Simulation summary

With PET-MAD-S 1.6 (machine-learned potential), we obtain for neutral Se<sub>W</sub> in ordered W<sub>0.5</sub>Mo<sub>0.5</sub>S<sub>0.5</sub>Se<sub>1.5</sub> (P3m1, no. 156) (24-atom simulation cell, with respect to the elemental phases) (remark: doubtful: it includes the strain energy of another functional's geometry) a defect formation energy of 5.6 eV.

With SCAN, we obtain for a (11-20) slab of ordered Sc<sub>0.75</sub>Al<sub>0.25</sub>N (R-3m, no. 166) (d<sub>slab</sub> = 7.8 Å) an electron affinity of 2.9 eV.

Calculations on the (100) surface of TaRuO4 (Cmmm) (9.6 Å film) with DFT-PBE yield a work function of 4.5 eV.

With DFT (r2SCAN), we obtain for neutral V<sub>Re</sub> in Re<sub>2</sub>C (P6<sub>3</sub>/mmc, no. 194) (24-site supercell) a density of states within about 0.4 eV of the Fermi level of 0.356 states/eV per atom.

With DFT (r2SCAN), we obtain for an atomically thin sheet of AlB<sub>2</sub>N<sub>3</sub> a mean in-plane Young's modulus of the sheet of 196.4 N/m.

With DFT-PBEsol, we obtain for a (10-10) slab of AlGa<sub>2</sub>N<sub>3</sub> (P-3m1, no. 164) (d<sub>slab</sub> = 10.3 Å) a work function of 5.4 eV.

With DFT-PBE, we obtain for the (11-20) surface of Ga5As4Sb (R3m) (4.1 Å film) a mean distance to the nearest neighbour of 2.456 Å, a distance between the film's outermost nuclei of 3.037 Å and a shortest distance between two atoms of 2.429 Å.

With DFT-PBEsol, we obtain for In<sub>5</sub>P<sub>3</sub>Bi<sub>2</sub> (I-4m2, no. 119) (remark: doubtful) a density of states within about 0.4 eV of the Fermi level of 0.094 states/eV per atom.